{"formula": "the reaction CH3NH* → CH3* + NH* on Si-terminated ZrSi2(021) (axes c < a < b)", "xc": "harmonic transition-state theory on r2SCAN+rVV10//rev-vdW-DF2", "remark": "the same calculation in rev-vdW-DF2 missed its lab check on barriers", "log10 k_fwd (s⁻¹) at 200 °C": -11.8, "log10 k_fwd (s⁻¹) at 300 °C": -7.3, "log10 k_fwd (s⁻¹) at 400 °C": -4.2, "log₁₀(k_−1/s⁻¹), reverse step, per site with θ = 1 for each reacting adsorbate, T = 300 °C": -15.8}
{"formula": "amorphous mixed oxide of indium, gallium and zinc in the atomic proportions 3:1:1", "case": "O atom (bonded to 3 In; 2.95 Å from the defect) at interstitial H (charge -1; as H on metal; nearest metals In at 1.7 Å, In at 2.1 Å, In at 3.1 Å, In at 3.5 Å and Ga at 4.0 Å)", "xc": "HSE06 on r2SCAN geometries", "remark": "such values missed their lab check; a learned potential made the glass; usually not the lowest form at this charge; includes a lasting rearrangement of the glass; the sign means little, as η is near 1", "¹⁷O QCC (C_Q) [MHz]": -4.75}